Calculated properties

At the hybrid DFT (HSE06) level, Fe replacing Al in alpha-AlF₃ shows a distance from the Fe atom to its nearest neighbour, F (charge -1) of 1.98 Å and a displacement of the Fe atom from the lattice site (charge -1) of 0.00 Å.